Calculated properties

Calculations on CdY₂Ag [P4/mmm] (-2.4% equibiaxial strain in (001)) with mBEEF yield an electronic density of states near the Fermi level (within about 0.2 eV) of 0.681 states/eV per atom, a ⟨v_F⟩ of 4.154 10⁵ m/s, a ΔE vs. the undeformed cell of 6.819 meV/atom and an average in-plane stress (tensile positive) of -1.739 GPa.
With DFT (r2SCAN), we obtain for Pb4GeSn3 [Cmm2] (+3.6% uniaxial strain along [001]) a distance from Pb to its farthest first-shell neighbor of 2.996 Å and an average strain perpendicular to the loading direction of -1.260 %.
Calculations on AuPO4 [I-4] with MACE-MPA-0 (machine-learned potential) yield a heat of formation of -1.38 eV atom⁻¹.
With DFT (LDA), we obtain for Mo₃As₂P [R32] a heat of formation of -0.45 eV atom⁻¹.
Calculations on TiTa₄ [R3̄m] (-3.6% equibiaxial strain in (0001), other strain components zero) with DFT (PBEsol) yield an electronic density of states near the Fermi level (within about 0.2 eV) of 1.482 states/eV per atom, a ΔE vs. the undeformed cell of 65.31 meV/atom and an average in-plane stress (tensile positive) of -17.77 GPa.
With hybrid DFT (HSE06), we obtain for Hf₄GeC₂S [P6̄m2] an electronic density of states near the Fermi level (within about 0.2 eV) of 0.274 states/eV per atom.
Calculations on CdHfN₂ [R3̄m] (-0.8% equibiaxial strain in (0001)) with SCAN+rVV10 yield a ΔE vs. the undeformed cell of 2.493 meV/atom and an average in-plane stress (tensile positive) of -3.793 GPa.
Calculations on B2 BaTe with hybrid DFT (HSE06) yield a cell parameter a of 4.226 Å, a density of 5.829 g/cm3 and an average nearest-neighbor distance ⟨d_NN⟩ of 3.660 Å. In experiments on BaTe (phase not stated), the density is 5.13 g/cm³ (cubic).
Calculations on Fe₂BC [Amm2] with hybrid DFT (HSE06) (remark: without LO-TO splitting) yield a highest optical phonon frequency at Γ of 966 cm⁻¹.
Calculations on AsPTe₃ [P2/m] with HSE12s (remark: doubtful: it includes the strain energy of another functional's geometry) yield an excess enthalpy over a mechanical mixture of R3̄m As₂Te₃ and R3̄m P₂Te₃ of 7.277 meV/atom.
Calculations on KTlO₂ [P3̄m1] with rMGGAC yield a reciprocal of the direction-averaged inverse hole effective mass of 1.250 m0.
Calculations on BaAuGe2 [R-3m] with AM05 yield a volume of 24.1 A^3/atom.